Calculated properties

| formula | symmetry | system | functional | remark | result |
|---|---|---|---|---|---|
| intermetallic CoPt4Cu7 | P2/m | - | DFT (PBEsol) | - | calculated band gap 0.00 eV |
| InGa6P3Sb4 | Cm | neutral Ga(Sb) center (site 3 of 4), supercell size: 42 atoms, reference: pure elements | DFT (r2SCAN) | doubtful | formation energy 1.10 eV |